Simulation summary

wurtzite GaN [P63mc], Al on Ga's site next to a vacancy of Ga, charge -1, spin 1, about C1 symmetry, nucleus: Ga with 4 N at 1.92 to 1.95 Å, 1.93 Å from the atom with the most spin by PBEsol on HSE06 geometries (remark: the isotropic part lacks core polarization) → Fermi contact term for ⁶⁹Ga -38.7 MHz, ⁶⁹Ga anisotropic hyperfine parameter b (A∥ = a + 2b) 1.62 MHz